First-principles data

r²SCAN predicts that a Hf substitutional in bcc tantalum metal (6.25% Hf) has an a-axis length of 3.322 angstrom, an avg. dopant–NN distance (8 neighbors) of 2.918 angstrom and a volume change per atom of 1.220 %.